DFT results

Crystal & Space group & System & Theory & E$_{vac}$ − E$_F$ [eV] \\
\hline
rhombohedral GeSc$_3$Te$_2$ & R$\bar{3}$m, no. 166 & (01$\bar{1}$2) surface plane & r2SCAN & 3.9 \\
monoclinic AgIrNd$_2$ & P2$_1$/m, no. 11 & (001) surface plane & PBEsol & 2.6 \\